Simulation summary

reaction Ru(PhEt)(chd)* → Ru(cyclo[C(CH2CH2)CHCHCHCHCH])(chd)* + H* on Ru(10-15) precovered with 5.9 NH per nm², 1.69 nm² cell, PhEt: ethylbenzene, chd: 1,3-cyclohexadiene; harmonic transition-state theory on RPBE//rev-vdW-DF2 (remark: a bond is so stretched that an adsorbate may be little more than its pieces; the layer rearranges into a higher form than its reference, and a lower one may exist; an adsorbate's ring lies on the surface, and has nearly left its metal; it may split as it lands; the search may have missed a lower arrangement of the layer; may be too fast, as any rise to the separated fragments isn't counted; the reactant is unbound in this method, so this means little); log10 of the forward rate constant in s⁻¹ (200 °C): 1.3; log10 of the forward rate constant in s⁻¹ (300 °C): 3.2; log10 of the forward rate constant in s⁻¹ (400 °C): 4.6
the reaction CH3O* → HCHO* + H* on Al-terminated Ni2Al3(10-11); harmonic transition-state theory on r2SCAN+rVV10//rev-vdW-DF2 (remark: the same calculation in rev-vdW-DF2 missed its lab check on barriers; the saddle is mainly another motion than the bond's breaking); log10 of the forward rate constant in s⁻¹ (200 °C): -3.0; log10 of the forward rate constant in s⁻¹ (300 °C): -0.2; log10 of the forward rate constant in s⁻¹ (400 °C): 1.8; log10 of the backward rate constant in s⁻¹ (300 °C, per site at unit coverages): 0.4
splitting of surface-bound AlCl3 into surface-bound AlCl2 and Cl on the Al/Ni-terminated (110) face of NiAl already carrying 22.4 adsorbed nickel atoms per square nanometer, 0.94 nm² cell; harmonic transition-state theory on r2SCAN+rVV10//rev-vdW-DF2 (remark: the same calculation in rev-vdW-DF2 missed its lab check on clean surfaces' barriers; the surface itself rearranges; may include the slab's own magnetism; the program warned about an electronic state; the layer rearranges into a higher form than its reference, and a lower one may exist; may be too fast, as any rise to the separated fragments isn't counted); log10 of the forward rate constant in s⁻¹ (200 °C): 9.4; log10 of the forward rate constant in s⁻¹ (300 °C): 10.0; log10 of the forward rate constant in s⁻¹ (400 °C): 10.4
CH<sub>2</sub>C(CH)NCCHN(ads) → CH<sub>2</sub>C(C)NCCHN(ads) + H(ads) on CoSi<sub>2</sub>(110) with mixed Co/Si termination; harmonic transition-state theory on r2SCAN+rVV10//rev-vdW-DF2 (remark: the same calculation in rev-vdW-DF2 missed its lab check on barriers); log10 of the forward rate constant in s⁻¹ (200 °C): -1.5; log10 of the forward rate constant in s⁻¹ (300 °C): 1.2; log10 of the forward rate constant in s⁻¹ (400 °C): 3.1; log10 of the backward rate constant in s⁻¹ (300 °C, per site at unit coverages): 7.7
the reaction SiH2I2* → SiH2I* + I* on Si-terminated PtSi(011) (axes b < a < c) precovered with 4.4 PF3 per nm², 1.58 nm² cell; harmonic transition-state theory on optB88-vdW//rev-vdW-DF2 (remark: the same calculation in rev-vdW-DF2 missed its lab check on clean surfaces' barriers; the layer has a lower arrangement that the search missed; the surface itself rearranges; the layer rearranges into a higher form than its reference, and a lower one may exist; the search may have missed a lower arrangement of the layer); log10 of the forward rate constant in s⁻¹ (200 °C): 6.0; log10 of the forward rate constant in s⁻¹ (300 °C): 7.1; log10 of the forward rate constant in s⁻¹ (400 °C): 7.9
reaction Sc(Me-amd)3* → Sc(CH3NC(CH3)NCH2)(Me-amd)2* + H* on Al/Sc-terminated Al3Sc(111) precovered with 3.4 C2H5 per nm², 2.03 nm² cell, Me-amd: N,N'-dimethylacetamidinate; harmonic transition-state theory on rev-vdW-DF2 (remark: this method missed its lab check on clean surfaces' barriers; may be too fast, as any rise to the separated fragments isn't counted); log10 of the forward rate constant in s⁻¹ (200 °C): 3.6; log10 of the forward rate constant in s⁻¹ (300 °C): 5.2; log10 of the forward rate constant in s⁻¹ (400 °C): 6.4; log10 of the reaction probability per collision from the gas (300 °C, if the layer doesn't block it): -6.4
the reaction Co(CH2CHCH2)(CO)3* → Co(CH2CHCH2)(CO)2* + CO* on Co/Si-terminated CoSi(100) precovered with 2.6 CH2CHCH2 per nm², 1.56 nm² cell; harmonic transition-state theory on r2SCAN+rVV10//rev-vdW-DF2 (remark: the same calculation in rev-vdW-DF2 missed its lab check on clean surfaces' barriers; the barrier may be too high, as the path starts above the reactants' lowest state; the slab's lower magnetic state isn't used; may be too fast, as any rise to the separated fragments isn't counted); log10 of the forward rate constant in s⁻¹ (200 °C): 2.8; log10 of the forward rate constant in s⁻¹ (300 °C): 4.7; log10 of the forward rate constant in s⁻¹ (400 °C): 6.1
elementary step Si<sub>3</sub>H<sub>8</sub>* → SiH<sub>3</sub>SiHSiH<sub>3</sub>* + H* on Mo<sub>3</sub>Si(110) (Si termination) with N(CH<sub>3</sub>)<sub>2</sub> pre-adsorbed at 3.7 per nm², periodic surface cell of 1.35 square nanometres; harmonic transition-state theory on rev-vdW-DF2 (remark: this method missed its lab check on clean surfaces' barriers; the layer rearranges into a higher form than its reference, and a lower one may exist; an adsorbate has partly split; the search may have missed a lower arrangement of the layer); log10 of the forward rate constant in s⁻¹ (200 °C): 12.7; log10 of the forward rate constant in s⁻¹ (300 °C): 12.8; log10 of the forward rate constant in s⁻¹ (400 °C): 12.9; log10 of the backward rate constant in s⁻¹ (300 °C, per site at unit coverages): 8.5
reaction [CH3][N]1[SiH]2[N]([CH3])[C]12[CH3]* → cyclo[C(CH3)(NCH3)N(CH3)SiH]* on Ni(111); harmonic transition-state theory on RPBE//rev-vdW-DF2 (remark: it probably has a faster way to split; only an estimate, as no saddle converged); log10 of the forward rate constant in s⁻¹ (200 °C): -8.7; log10 of the forward rate constant in s⁻¹ (300 °C): -5.5; log10 of the forward rate constant in s⁻¹ (400 °C): -3.3; log10 of the backward rate constant in s⁻¹ (300 °C): 12.0; log10 of the reaction probability per collision from the gas (300 °C): -2.4
reaction MoH(Cp)* → MoH* + (Cp)* on Si-terminated Mo5Si3(110); harmonic transition-state theory on RPBE//rev-vdW-DF2 (remark: the saddle has no imaginary mode on a rigid slab); log10 of the forward rate constant in s⁻¹ (200 °C): -16.8; log10 of the forward rate constant in s⁻¹ (300 °C): -11.5; log10 of the forward rate constant in s⁻¹ (400 °C): -7.9; log10 of the backward rate constant in s⁻¹ (300 °C, per site at unit coverages): 10.7
the reaction HCN* → CH* + N* on Al/Ru-terminated RuAl(110); harmonic transition-state theory on RPBE//rev-vdW-DF2; log10 of the forward rate constant in s⁻¹ (200 °C): -1.9; log10 of the forward rate constant in s⁻¹ (300 °C): 0.8; log10 of the forward rate constant in s⁻¹ (400 °C): 2.6; log10 of the backward rate constant in s⁻¹ (300 °C, per site at unit coverages): -3.4; log10 of the reaction probability per collision from the gas (300 °C): -3.8
reaction IrF<sub>2</sub>* + H* → IrF* + HF* on the Ir(100) surface; harmonic transition-state theory on RPBE//rev-vdW-DF2; log10 of the forward rate constant in s⁻¹ (200 °C, per site at unit coverages): 7.3; log10 of the forward rate constant in s⁻¹ (300 °C, per site at unit coverages): 8.3; log10 of the forward rate constant in s⁻¹ (400 °C, per site at unit coverages): 9.0; log10 of the backward rate constant in s⁻¹ (300 °C, per site at unit coverages): 3.2
HCHO(ads) → CH<sub>2</sub>(ads) + O(ads) on HfN(100) with mixed Hf/N termination; harmonic transition-state theory on optB88-vdW//rev-vdW-DF2 (remark: the same calculation in rev-vdW-DF2 missed its lab check on barriers); log10 of the forward rate constant in s⁻¹ (200 °C): 4.1; log10 of the forward rate constant in s⁻¹ (300 °C): 5.7; log10 of the forward rate constant in s⁻¹ (400 °C): 6.9; log10 of the backward rate constant in s⁻¹ (300 °C, per site at unit coverages): 3.1; log10 of the reaction probability per collision from the gas (300 °C): 0.0
Al(C<sub>2</sub>H<sub>5</sub>)<sub>3</sub>* ⟶ Al(C<sub>2</sub>H<sub>5</sub>)<sub>2</sub>* + C<sub>2</sub>H<sub>5</sub>* on Al/Rh-terminated RhAl(110) with an F areal density of 9.9 atoms per nm², periodic surface cell of 1.01 square nanometres; harmonic transition-state theory on RPBE//rev-vdW-DF2 (remark: the surface itself rearranges; the layer rearranges into a lower form than its reference; it may split as it lands; the layer has a lower arrangement that the search missed; counts from the reactant's rearranged layer; the top may be too high, as its layer is in a higher form than the reactant's; the search may have missed a lower arrangement of the layer; may include a further rebuilding of the surface; may be too fast, as any rise to the separated fragments isn't counted); log10 of the forward rate constant in s⁻¹ (200 °C): 11.1; log10 of the forward rate constant in s⁻¹ (300 °C): 11.4; log10 of the forward rate constant in s⁻¹ (400 °C): 11.5
AlF + H → Al + HF (all species adsorbed on Rh(100)); harmonic transition-state theory on r2SCAN+rVV10//rev-vdW-DF2 (remark: the same calculation in rev-vdW-DF2 missed its lab check on barriers; no saddle was found on the path); log10 of the forward rate constant in s⁻¹ (200 °C, per site at unit coverages): -10.5; log10 of the forward rate constant in s⁻¹ (300 °C, per site at unit coverages): -6.0; log10 of the forward rate constant in s⁻¹ (400 °C, per site at unit coverages): -2.9
reaction Zr(CH3NCH2)* → Zr* + CH3NCH2* on Al-terminated D023-ZrAl3(110); harmonic transition-state theory on rev-vdW-DF2 (remark: this method missed its lab check on barriers); log10 of the forward rate constant in s⁻¹ (200 °C): -0.4; log10 of the forward rate constant in s⁻¹ (300 °C): 1.9; log10 of the forward rate constant in s⁻¹ (400 °C): 3.5; log10 of the backward rate constant in s⁻¹ (300 °C, per site at unit coverages): 8.8